Computed values

According to rev-vdW-DF2, SnNbTe4 in P-6m2 (at 4 GPa) has an electronic density of states near the Fermi level (within about 0.2 eV) of 0.892 states/eV per atom.
At the WC level, Ti2SiGe in C2/m (-2.4% biaxial strain in the (010) plane) shows an electronic density of states near the Fermi level (within about 0.2 eV) of 0.487 states/eV per atom.
According to PBE, ScInO3 in Pm-3m has an electronic density of states near the Fermi level (within about 0.2 eV) of 0.532 states/eV per atom.
According to PBE, ordered Ta0.8Nb0.2C in I4/mmm, No. 139 (under 4 GPa pressure) has an electronic density of states near the Fermi level (within about 0.2 eV) of 0.320 states/eV per atom.
According to r2SCAN, Rb2PdAgF6 in I4/mmm, No. 139 (uniaxially strained by -2% along [001]) has an electronic density of states near the Fermi level (within about 0.2 eV) of 0.322 states/eV per atom, an E_strain of 0.950 meV per atom and an applied uniaxial stress (σ > 0 for tension) of -0.662 GPa.
At the r2SCAN level, Nb3Mo3AgAl in Pmm2, No. 25 (uniaxially strained by -1.2% along [010]) shows an electronic density of states near the Fermi level (within about 0.2 eV) of 1.020 states/eV per atom, an E_strain of 2.378 meV per atom and an applied uniaxial stress (σ > 0 for tension) of -3.639 GPa.
According to PBE, In4GaN2As3 in R3m, No. 160 has an electronic density of states near the Fermi level (within about 0.2 eV) of 0.146 states/eV per atom.
When unstrained TiFeO3 (R-3) is measured, the ordered moment is 4 μB (for Fe, approximate, neutron diffraction). According to PBE, ilmenite TiFeO3 (+1.2% biaxial strain parallel to (0001)) has an electronic density of states near the Fermi level (within about 0.2 eV) of 0.442 states/eV per atom, a DOS spin polarization near EF of -100 %, a max. atomic spin moment ms of 3.588 μB, an E_strain of 2.957 meV per atom and a mean biaxial stress (tension positive) of 3.998 GPa.
According to LDA, Se (selenium) in Pm-3m, No. 221 (+3.6% biaxial strain parallel to (001)) has an electronic density of states near the Fermi level (within about 0.2 eV) of 0.540 states/eV per atom.
According to LDA, ordered W0.2Mo0.8 in I4/m, No. 87 (+1% biaxial strain parallel to (100)) has an electronic density of states near the Fermi level (within about 0.2 eV) of 0.577 states/eV per atom, an E_strain of 4.314 meV per atom and a mean biaxial stress (tension positive) of 4.965 GPa.
According to RPBE, a freestanding sheet of ZrSnSe4 (biaxial strain ε∥ = -1%) has an electronic density of states near the Fermi level (within about 0.2 eV) of 0.187 states/eV per atom.
At the GFN1-xTB (tight binding) level, ordered Ge0.25Si0.75C in Pmm2, No. 25 (under 4 GPa pressure) shows an electronic density of states near the Fermi level (within about 0.2 eV) of 0.234 states/eV per atom.
According to PBEsol, SrCu2Ge2 in I4/mmm has an electronic density of states near the Fermi level (within about 0.2 eV) of 0.314 states/eV per atom, an intraband plasma frequency ωp (isotropic average) of 5.881 eV, an ab-plane unscreened plasma frequency of 5.356 eV, an ωp ∥ c of 6.813 eV, a direction-averaged ρλ of 12.57 10⁻¹⁶ Ω m² and a bulk resistivity × MFP, basal plane of 14.36 10⁻¹⁶ Ω m².
According to PBE, NiWMo2 in Cmm2 (+1.6% uniaxial strain along [100]) has an electronic density of states near the Fermi level (within about 0.2 eV) of 0.794 states/eV per atom, an average vF of 4.575 10⁵ m/s, an E_strain of 2.246 meV per atom and an applied uniaxial stress (σ > 0 for tension) of 3.014 GPa.
According to PBE, ordered Si0.5Sn0.5 in Cm, No. 8 (uniaxially strained by +0.75% along [010]) has an electronic density of states near the Fermi level (within about 0.2 eV) of 0.066 states/eV per atom, an E_strain of 0.371 meV per atom and an applied uniaxial stress (σ > 0 for tension) of 0.672 GPa.
At the revTPSS level, ordered Ta0.5Nb0.5C in P4/mmm, No. 123 shows an electronic density of states near the Fermi level (within about 0.2 eV) of 0.328 states/eV per atom and an average vF of 8.670 10⁵ m/s.
According to LDA, Co4TiAl3 in Im-3m, No. 229 (same cell size and shape as Co4Al3Fe) has an electronic density of states near the Fermi level (within about 0.2 eV) of 0.519 states/eV per atom and a max. atomic spin moment ms of 0.000 μB.
According to revPBE, MnFePtNi in Pmmm, No. 47 (-1% biaxial strain parallel to (100)) (remark: not the ground state) has an electronic density of states near the Fermi level (within about 0.2 eV) of 1.158 states/eV per atom, a DOS spin polarization near EF of 11.10 % and a max. atomic spin moment ms of 2.937 μB.
According to optB88-vdW, Ir2ZnSi2 in P-3m1 (+1.5% biaxial strain in the (0001) plane, other dimensions held) has an electronic density of states near the Fermi level (within about 0.2 eV) of 0.324 states/eV per atom.
According to PBE, TiVMnCo in P4mm, No. 99 has an electronic density of states near the Fermi level (within about 0.2 eV) of 0.829 states/eV per atom, an average vF of 2.389 10⁵ m/s, a DOS spin polarization near EF of 52.15 % and a max. atomic spin moment ms of 0.805 μB.
At the PBEsol level, Pb5C3Ge2 in P3m1, No. 156 shows an electronic density of states near the Fermi level (within about 0.2 eV) of 0.263 states/eV per atom.
According to optB88-vdW, RuCo2Si6 in P-3m1 (+2% biaxial strain in the (11-20) plane) has an electronic density of states near the Fermi level (within about 0.2 eV) of 0.387 states/eV per atom.
At the PBEsol level, ZrCoNiSi2 in I-4m2 shows an electronic density of states near the Fermi level (within about 0.2 eV) of 0.699 states/eV per atom, a DOS spin polarization near EF of 9.80 % and a max. atomic spin moment ms of 0.364 μB.
According to r²SCAN+rVV10, LiSc2Ga2 in P4/mbm, No. 127 (+2.4% biaxial strain in (100), no Poisson relaxation) (remark: doubtful: the k-mesh, or the interpolation on it, may be too coarse) has an electronic density of states near the Fermi level (within about 0.2 eV) of 0.709 states/eV per atom.
At the AM05 level, TiCu in P3m1, No. 156 shows an electronic density of states near the Fermi level (within about 0.2 eV) of 0.937 states/eV per atom.
At the PBEsol level, GaBNSb in R3m, No. 160 (same cell size and shape as AlBNSb) shows an electronic density of states near the Fermi level (within about 0.2 eV) of 0.149 states/eV per atom.
According to r2SCAN, Pt3PdGe4 in Pm, No. 6 has an electronic density of states near the Fermi level (within about 0.2 eV) of 0.245 states/eV per atom.
At the WC level, ZrTaSi2 in Pmc21, No. 26 shows an electronic density of states near the Fermi level (within about 0.2 eV) of 0.422 states/eV per atom.
According to LDA, NaBaInP2 in P-4m2, No. 115 (remark: doubtful) has an electronic density of states near the Fermi level (within about 0.2 eV) of 0.334 states/eV per atom.
At the rev-vdW-DF2 level, Hf2S2SeTe in P3m1 shows an electronic density of states near the Fermi level (within about 0.2 eV) of 0.348 states/eV per atom.
According to PBE, a freestanding sheet of ReSTe has an electronic density of states near the Fermi level (within about 0.2 eV) of 0.870 states/eV per atom and an average two-dimensional elastic modulus E2D of 78.56 N/m.
At the PBE level, V2Se5 in I4/mmm, No. 139 (under 1.5 GPa pressure) shows an electronic density of states near the Fermi level (within about 0.2 eV) of 0.745 states/eV per atom.